crystal; symmetry; case; theory; remark; e²Qq/h of ¹¹⁵In [MHz]; asymmetry parameter η
ZnGaInO₄; P2/m, no. 10; substitutional chromium impurity at the gallium site, Ga and Zn ordered in rows, charge +2, spin 1/2, about Cs symmetry, nucleus: In with 6 O at 2.13 to 2.27 Å, 3.61 Å from the atom with the most spin, mean of 2 alike; HSE06; the sign means little, as η is near 1; 159; 0.96